Calculated properties

| compound | symmetry | theory | remark | result |
|---|---|---|---|---|
| Ag2Zn3SiAs4 | P-1, No. 2 | r2SCAN+rVV10 | - | energy of formation -0.11 eV per atom |
| CuFeCrO3 | P-1, No. 2 | r2SCAN+U | the magnetic order is undecided | largest atomic moment 3.93 μB; magnetisation 0.00 T; size of the spin polarisation at Fermi level 0.00 %; lead of parallel spins over the best other order -104 meV per magnetic atom |